Simulation summary

* wurtzite AlN, Ca_Al–B_Al complex, charge -1, atom: B with 3 N at 1.45 to 1.57 Å, part of the defect: PBEsol ΔSCF on r2SCAN geometries (remark: such values missed their lab check, which had only other elements) core-level B 1s binding-energy shift (relative to B on Al's site at charge 0) -0.88 eV
* Ir (space group Fm-3m), H-N pair (interstitial H and interstitial N), pair at 2.20 Å in a cell of 108 lattice sites, no bridging host atoms, 3 Ir in the first shell of H, 4 in that of N: r2SCAN meta-GGA change in the relaxation volume on pairing 0.4 Å³, largest displacement of a host atom 0.25 Å, Bader charge of H -0.05 e, shortest H-Ir distance 1.76 Å, Bader charge of N -0.86 e, shortest N-Ir distance 1.91 Å
* interstitial N at the coincidence interface of NiAl(110) with N-terminated wurtzite AlN(000-1), solute coverage 1 atom per 0.93 nm², 8:11 coincidence cell, 12.4° rotation, AlN strained 3.7% and -2.7%: DFT (PBEsol) (remark: the same calculation in r2SCAN missed its lab check; an idealized interface, with no sites tried inside the AlN; on the faces it's nearly two separate defects; the conductor would break within itself first) Rice-Wang change in the work of separation per solute atom (negative if embrittling) (solute on the NiAl fracture surface) 0.03 eV
* reaction WH2Cp2* → WH2(Cp)* + (Cp)* on W(110): r2SCAN+rVV10//rev-vdW-DF2 (remark: the same calculation in rev-vdW-DF2 missed its lab check; an adsorbate's ring lies on the surface, and has nearly left its metal; the barrier may be too low, as DFT didn't follow the whole path; the barrier may be far too high, as the path may not begin at the reactant's lowest pose; it probably has a faster way to split) activation barrier from the adsorbed reactant 0.41 eV
* cubic BAs, vanadium replacing boron, most favourable atomic arrangement for each defect charge: HSE06 hybrid DFT (remark: not checked against measurements) change in formation energy at a hydrostatic volume change of -1.5% (charge -1, Fermi level at the valence band top) 164 meV, change in formation energy at a hydrostatic volume change of +1.5% (charge -1, Fermi level at the valence band top) -164 meV, change in formation energy at -2% biaxial strain in the (001) plane in the most favourable orientation (charge -1, Fermi level at the valence band top) 213 meV, change in formation energy at -1% strain under uniaxial stress along [110] in the most favourable orientation (charge -1, Fermi level at the valence band top) 6 meV, change in formation energy at +1% strain under uniaxial stress along [110] in the most favourable orientation (charge -1, Fermi level at the valence band top) -136 meV
* C (space group Fd-3m), H_i–C_i complex, spin-polarized, total moment 0 μB at charge state +1 and 1 μB at charge state 0: DD-r2SCAN (remark: such values missed their lab check) emission width at 0 K (electron capture at charge +1) 0.24 eV, emission width at 0 K (hole capture at charge 0) 0.23 eV
* bulk solid LaCl3 (space group P63/m), etch reaction LaCl3(s) + 2 Htfac(g) → LaCl(tfac)2(g) + 2 HCl(g) (tfac = trifluoroacetylacetonate): r2SCAN+rVV10 overall reaction energy per atom removed 2.62 eV
* hafnium zirconium oxide (HfZrO4) (space group Pc), Pt_Hf, defect with net charge -4 in the polar orthorhombic polymorph, (001) planes occupied alternately by hafnium and zirconium: r2SCAN meta-GGA (remark: such values missed their lab check, which had only other elements; the frozen core may make Hf's shifts 10 to 20% too large) initial-state Hf 4f binding-energy shift from the perfect crystal (one atom 3.2 Å from the defect's centre) -0.64 eV, initial-state Hf 4f binding-energy shift from the perfect crystal (one atom 4.1 Å from the defect's centre) -0.73 eV
* single cobalt adatom on the (111) surface of copper with quarter-monolayer carbon coverage: DFT (PBEsol) (remark: the same calculation in r2SCAN+rVV10 missed its lab check on metal adatoms; the adatom is metastable, as it's lower once it enters or rearranges the surface; functionals disagree on its spin; the added element's arrangement is assumed) adsorption energy from the free atom (negative if bound) -7.096 eV
* one H2S molecule on a suspended 1H-MoS2 monolayer with a MoS₆ vacancy (one Mo plus its six S neighbours): rev-vdW-DF2 on r2SCAN+rVV10 geometries (remark: r2SCAN+rVV10 missed its lab check on the few such cases measured; the empty opening is metastable; one such state, which may not be the lowest) energy relative to the free gas (dissociated and chemisorbed) -3.57 eV
* β-Si3N4(0001) with 6.0 NH2 and 6.0 NH per nm², band of the Si-N stretch of NH bonded to Hf and Si (one mode per cell) at the reacting site after the step N-Hf(NH2)(NMe2)2* + NH3 → N-Hf(NH2)2(NMe2)* + HNMe2 (earlier: Hf(NMe2)4 binds at N-H and loses NMe2 as HNMe2, then NH3 replaces the grafted group's NMe2 with NH2, releasing HNMe2), 1.5 nm² cell: rev-vdW-DF2 (remark: such values missed their lab check in r2SCAN+rVV10; the product may have lower forms) harmonic wavenumber 891 cm-1
* monoclinic ZrO2, Si_Zr–Nb_Zr complex, charge -1, spin 1, about C1 symmetry, nucleus: Si with 4 O at 1.65 to 1.69 Å, part of the defect, 3.6 Å from the atom with the most spin: r2SCAN on HSE06 geometries net spin on the atom (in its Voronoi cell) 0.009 electrons
* wurtzite GaN, V_N–Mn_Ga complex, spin-polarized, total moment 4 μB at charge state +3 and 3 μB at charge state +2: r2SCAN meta-GGA (remark: the spin is unsure; one charge would lose its carrier to a band; this method missed its lab check) transition level above valence band (+3/+2) -0.24 eV, transition level below conduction band (+3/+2) 2.60 eV
* 6-fold site of α-AlF3(01-12), reaction Al* + 3 F* + NMe3(g) → Al vacancy + AlF3(NMe3)(g) at a top Al atom (originally bonded to 6 F), surface unit cell of 1.92 nm²: HSE06-D3(BJ)//r2SCAN+rVV10 (remark: not checked against measurements) overall reaction energy per atom removed 3.30 eV
* SiO2 in a low-density amorphous state, reaction Si-O + HCl → Si-Cl + H-O of one molecule with one Si-O bond, attack at the Si of one SiO4 unit, 1.62 Å bond taken as typical, leaving O shared by 2 Si with a bridging angle of 129°: rev-vdW-DF2 on r2SCAN+rVV10 geometries (remark: not checked against measurements; the glass is a bond-switching model) energy of the molecule beside the bond before it reacts (relative to the free gas and the empty glass) -0.23 eV
* corundum (Al2O3), Co_Al, charge -2, spin 1, about C3 symmetry, nucleus: Al with 6 O at 1.77 to 2.02 Å, 3.18 Å from the atom with the most spin, mean of 3 alike: DD-PBE0 on HSE06 geometries (remark: the isotropic part lacks core polarization) isotropic ²⁷Al hyperfine coupling a -0.66 MHz, axial ²⁷Al hyperfine coupling b (A∥ = a + 2b) 0.62 MHz